Computed values

Al2BaPt2 (100) surface (P4/nmm), 6.6 Å thick film
functional: HSE06 hybrid DFT
vacuum work function: 3.37 eV

Al3BN2P2 (P3m1)
functional: DFT (PBEsol)
compression modulus: 139 GPa

Sc5Ru4In (P4/mmm)
functional: DFT (PBEsol)
density of electronic states g(E) within roughly 0.2 eV on either side of the Fermi level: 0.625 states/eV per atom
arithmetic mean of the Voigt and Reuss shear moduli: 54.41 GPa
VRH Young's modulus: 142.3 GPa
C11: 235.6 GPa
C12: 82.12 GPa
C13: 85.54 GPa

TiTa2W5 (I4/mmm), neutral W vacancy (next to 8 W), 32-atom cell, from the pure elements
functional: SG4
remark: doubtful: it includes the strain energy of another functional's geometry
ΔEf: 5.31 eV